First-principles data

Q: What does PBEsol ΔSCF on r²SCAN+rVV10 geometries give for a surface O atom (bonded to H and Si, and to Al of the adsorbate; donating an H bond to O; level with the adsorbate-free surface's top heavy atom) beside the adsorbed product of the step O-H* + AlMe3 → O-AlMe2* + CH4 on α-quartz SiO2(0001) with a geminal silanol surface concentration of 9.7 × 10¹⁴ cm⁻² (areal coverage of 0.70 per square nanometer) (remark: its lab check passed, but had no case like this; the product may have lower forms)?
A: The core-level O 1s binding energy (from the vacuum level of the adsorbate-free surface, calibrated to one measured line) is 539.22 eV and the core-level O 1s binding-energy shift (relative to the substrate's own line) is 1.24 eV.

Q: What does PBEsol ΔSCF on r²SCAN+rVV10 geometries give for an O atom (bonded to C and Hf, and to Al of the surface) of intact adsorbed Hf(OtBu)4 on amorphous Al2O3 with a surface OH density of 7.2 nm⁻² (areal coverage of 0.45 per square nanometer) (remark: its lab check passed, but had no case like this; one small patch, and a learned potential made the glass; the surface is metastable, as it has a lower form; partly dissociated, with a bond stretched by over 18%; a bond of the surface opens)?
A: The core-level O 1s binding energy (from the vacuum level of the adsorbate-free surface, calibrated to one measured line) is 536.39 eV and the core-level O 1s binding-energy shift (relative to the substrate's own line) is 0.35 eV.

Task: estimate the PBEsol ΔSCF on r²SCAN+rVV10 geometries result for a surface O atom (bonded to 2 Hf; 0.1 Å below the adsorbate-free surface's top heavy atom) beside intact adsorbed RuCp2 on pristine monoclinic HfO2(001) (areal coverage of 0.95 per square nanometer) (remark: its lab check passed, but had no case like this; the surface is metastable, as it has a lower form; a bond of the surface opens).
Answer: core-level O 1s binding energy (from the vacuum level of the adsorbate-free surface, calibrated to one measured line) 535.01 eV and core-level O 1s binding-energy shift (relative to the substrate's own line) -1.18 eV

Task: estimate the HSE06 ΔSCF on r²SCAN+rVV10 geometries result for a surface O atom (bonded to In, and to Ti of the adsorbate; 0.6 Å above the adsorbate-free surface's top heavy atom) beside the adsorbed product of the step O-H* + Ti(OiPr)4 → O-Ti(OiPr)3* + iPrOH on hydroxylated bixbyite In2O3(111), with 3.4 bridging OH per nm² (coverage 0.56 per nm²) (remark: its lab check passed, but had no case like this; the product may have lower forms).
Answer: core-level O 1s binding energy (from the vacuum level of the adsorbate-free surface, calibrated to one measured line) 534.45 eV and core-level O 1s binding-energy shift (relative to the substrate's own line) 0.62 eV

Q: What does r²SCAN ΔSCF on r²SCAN+rVV10 geometries give for an O atom (in C9H21O3Ti; bonded to C and Ti; accepting an H bond from O; one of 3 alike) of the adsorbed product of the step O-H* + Ti(OiPr)4 → O-Ti(OiPr)3* + iPrOH on amorphous Ta2O5 with a surface OH density of 4.7 nm⁻² (areal coverage of 0.79 per square nanometer) (remark: its lab check passed, but had no case like this; one small patch, and a learned potential made the glass; the surface is metastable, as it has a lower form; the product may have lower forms)?
A: The core-level O 1s binding energy (from the vacuum level of the adsorbate-free surface, calibrated to one measured line) is 535.75 eV, the core-level O 1s binding-energy shift (relative to the substrate's own line) is 0.52 eV, the initial-state part of the O 1s shift (relative to the substrate's own line) is 0.08 eV and the final-state (screening) part of the O 1s shift (relative to the substrate's own line) is 0.44 eV.

Q: What does HSE06 ΔSCF on r²SCAN+rVV10 geometries give for a surface O atom (bonded to 3 La, and to Si of the adsorbate; 0.1 Å below the adsorbate-free surface's top heavy atom) beside reacted SiMe3Cl (split into C3H9Si (on O) and Cl (on La)) on hydroxylated hexagonal La2O3(0001) surface at a coverage of 10.0 OH nm⁻² (areal coverage of 0.83 per square nanometer) (remark: its lab check passed, but had no case like this; one of several forms of this termination; the surface is metastable, as it has a lower form; other products may be lower; a little less sure, as it converged slowly)?
A: The core-level O 1s binding energy (from the vacuum level of the adsorbate-free surface, calibrated to one measured line) is 533.72 eV.

Task: estimate the HSE06 ΔSCF on r²SCAN+rVV10 geometries result for a surface O atom (bonded to 4 Mg, and to W of the adsorbate; 0.5 Å above the adsorbate-free surface's top heavy atom) beside intact adsorbed W(NtBu)2(NMe2)2 on clean MgO(100) (areal coverage of 0.57 per square nanometer) (remark: its lab check passed, but had no case like this).
Answer: core-level O 1s binding energy (from the vacuum level of the adsorbate-free surface, calibrated to one measured line) 534.19 eV and core-level O 1s binding-energy shift (relative to the substrate's own line) 0.49 eV

Q: What does r²SCAN ΔSCF on r²SCAN+rVV10 geometries give for a surface O atom (bonded to 2 H and Al; donating 2 H bonds to O; level with the adsorbate-free surface's top heavy atom) beside reacted WF6 (turned into F6OW (with O from the slab, on Al)) on AlN(10-10) slab with each top Al terminated by a single OH and each top N by a single H (areal coverage of 1.08 per square nanometer) (remark: its lab check passed, but had no case like this; the surface is metastable, as it has a lower form; other products may be lower)?
A: The core-level O 1s binding energy (from the vacuum level of the adsorbate-free surface, calibrated to one measured line) is 538.95 eV.

Q: What does PBEsol ΔSCF on r²SCAN+rVV10 geometries give for a surface O atom (bonded to 3 Zr, and to Si of the adsorbate; 1.1 Å below the adsorbate-free surface's top heavy atom) beside intact adsorbed SiH4 on hydroxylated monoclinic ZrO2(-111), with 4.5 bridging OH per nm² (coverage 0.75 per nm²) (remark: its lab check passed, but had no case like this; a bond of the surface opens)?
A: The core-level O 1s binding energy (from the vacuum level of the adsorbate-free surface, calibrated to one measured line) is 535.11 eV and the core-level O 1s binding-energy shift (relative to the substrate's own line) is 0.28 eV.

Q: What does PBEsol ΔSCF on r²SCAN+rVV10 geometries give for a surface O atom (bonded to H and 3 Y; 0.6 Å below the adsorbate-free surface's top heavy atom) beside reacted EtSH (split into C2H5S (on Y) and H (on O)) on hydroxylated bixbyite Y2O3(111) substrate with 3.1 × 10¹⁴ bridging OH groups/cm² (areal coverage of 0.52 per square nanometer) (remark: its lab check passed, but had no case like this; other products may be lower)?
A: The core-level O 1s binding energy (from the vacuum level of the adsorbate-free surface, calibrated to one measured line) is 535.73 eV and the core-level O 1s binding-energy shift (relative to the substrate's own line) is 2.59 eV.

Task: estimate the RPBE ΔSCF on r²SCAN+rVV10 geometries result for an O atom (bonded to C, and to 3 Ta of the surface; one of 4 alike) of intact adsorbed Mo(CO)6 on adsorbate-free Ta(110) (areal coverage of 0.81 per square nanometer) (remark: its lab check passed, but had no case like this).
Answer: core-level O 1s binding energy (from the Fermi level, calibrated to one measured line) 532.21 eV

Q: What does r²SCAN ΔSCF on r²SCAN+rVV10 geometries give for an O atom (bonded to Ru, and to P of the surface; one of 2 alike) of intact adsorbed RuO4 on clean InP(110) (areal coverage of 0.68 per square nanometer) (remark: its lab check passed, but had no case like this; partly dissociated, with a bond stretched by over 18%; at best metastable, as a reacted form is lower)?
A: The core-level O 1s binding energy (from the vacuum level of the adsorbate-free surface, calibrated to one measured line) is 535.03 eV.

Task: estimate the PBEsol ΔSCF on r²SCAN+rVV10 geometries result for a surface O atom (bonded to Ga and In, and to Zr of the adsorbate; 0.4 Å below the adsorbate-free surface's top heavy atom) beside reacted Zr(NEtMe)4 (turned into C12H33N4Zr (with H from the slab, on Ga and O)) on amorphous InGaZnO4 with a surface OH density of 6.9 nm⁻² (areal coverage of 0.43 per square nanometer) (remark: its lab check passed, but had no case like this; one small patch, and a learned potential made the glass; the surface is metastable, as it has a lower form; other products may be lower).
Answer: core-level O 1s binding energy (from the vacuum level of the adsorbate-free surface, calibrated to one measured line) 534.49 eV and core-level O 1s binding-energy shift (relative to the substrate's own line) -0.15 eV

Task: estimate the r²SCAN ΔSCF on r²SCAN+rVV10 geometries result for a surface O atom (bonded to 3 Mo, and to Si of the adsorbate; 0.2 Å above the adsorbate-free surface's top heavy atom) beside reacted SiH2(NEt2)2 (split into C8H21N2Si (on O) and H (on Mo)) on Mo(110) slab with a p(2×1) array of O adatoms in threefold-coordinated hollows (½ monolayer) (areal coverage of 0.55 per square nanometer) (remark: its lab check passed, but had no case like this; other products may be lower).
Answer: core-level O 1s binding energy (from the Fermi level, calibrated to one measured line) 531.32 eV

Task: estimate the PBEsol ΔSCF on r²SCAN+rVV10 geometries result for a surface O atom (bonded to Ga, and to Si of the adsorbate; 1.1 Å above the adsorbate-free surface's top heavy atom) beside reacted SiCl4 (split into Cl2Si (on O) and 2 × Cl (on Ga)) on beta-Ga2O3 (010) (clean surface) (areal coverage of 0.73 per square nanometer) (remark: its lab check passed, but had no case like this; the surface is metastable, as it has a lower form; other products may be lower).
Answer: core-level O 1s binding energy (from the vacuum level of the adsorbate-free surface, calibrated to one measured line) 537.15 eV and core-level O 1s binding-energy shift (relative to the substrate's own line) 0.73 eV

Q: What does r²SCAN ΔSCF on r²SCAN+rVV10 geometries give for an O atom (bonded to H and C, and to Ru of the surface) of intact adsorbed phenol on bare RuAl(110) (coverage 1.00 per nm²) (remark: its lab check passed, but had no case like this)?
A: The core-level O 1s binding energy (from the Fermi level, calibrated to one measured line) is 533.48 eV.